DFT-r2SCAN predicts that LiAlS2 [R3m] has a strong-absorption onset (α = 10 μm⁻¹) of 4.907 eV, a R at 589 nm of 16.71 %, a RI at 589 nm of 2.383, an extinction coefficient at 589 nm of 0.000, a RI at 193 nm of 3.174 and an extinction coefficient at 193 nm of 1.940.